- CH2CCHCCH adsorbed on Al-terminated NiAl(100): optB88-vdW//rev-vdW-DF2 (remark: the same calculation in rev-vdW-DF2 missed its lab check on binding energies) free energy of adsorption with harmonic vibrational contributions at 200 °C and 10 Pa -3.02 eV, free energy of adsorption with harmonic vibrational contributions at 300 °C and 10 Pa -2.69 eV, free energy of adsorption with harmonic vibrational contributions at 400 °C and 10 Pa -2.37 eV
- Al(CH3)Cl2 adsorbed on Rh(100): optB88-vdW//rev-vdW-DF2 (remark: the same calculation in rev-vdW-DF2 missed its lab check on binding energies; some starts fell apart, so it may be short-lived) free energy of adsorption with harmonic vibrational contributions at 200 °C and 10 Pa -1.01 eV, free energy of adsorption with harmonic vibrational contributions at 300 °C and 10 Pa -0.75 eV, free energy of adsorption with harmonic vibrational contributions at 400 °C and 10 Pa -0.49 eV
- Al(C2H5)F2 on Al-terminated D0₂₃-ZrAl3(110): RPBE//rev-vdW-DF2 (remark: the same calculation in rev-vdW-DF2 missed its lab check on binding energies) free energy of adsorption with harmonic vibrational contributions at 200 °C and 10 Pa 0.08 eV, free energy of adsorption with harmonic vibrational contributions at 300 °C and 10 Pa 0.36 eV, free energy of adsorption with harmonic vibrational contributions at 400 °C and 10 Pa 0.64 eV
- AlCpI2 adsorbed on Al-terminated Ni2Al3(10-11): rev-vdW-DF2 (remark: this method missed its lab check on binding energies; an adsorbate's ring lies on the surface, and has nearly left its metal; some starts fell apart, so it may be short-lived) free energy of adsorption with harmonic vibrational contributions at 200 °C and 10 Pa -1.36 eV, free energy of adsorption with harmonic vibrational contributions at 300 °C and 10 Pa -1.05 eV, free energy of adsorption with harmonic vibrational contributions at 400 °C and 10 Pa -0.74 eV
- Al(N(CH3)2)I2 adsorbed on Al/Cu-terminated η2-CuAl(001) (axes b < c < a): optB88-vdW//rev-vdW-DF2 (remark: the same calculation in rev-vdW-DF2 missed its lab check on binding energies) free energy of adsorption with harmonic vibrational contributions at 200 °C and 10 Pa -1.40 eV, free energy of adsorption with harmonic vibrational contributions at 300 °C and 10 Pa -1.10 eV, free energy of adsorption with harmonic vibrational contributions at 400 °C and 10 Pa -0.81 eV
- CH3CH2CH3 adsorbed on the Si/Ti termination of Ti5Si3(0001): rev-vdW-DF2 (remark: this method missed its lab check on binding energies; the program warned about an electronic state) free energy of adsorption with harmonic vibrational contributions at 200 °C and 10 Pa 0.71 eV, free energy of adsorption with harmonic vibrational contributions at 300 °C and 10 Pa 0.95 eV, free energy of adsorption with harmonic vibrational contributions at 400 °C and 10 Pa 1.18 eV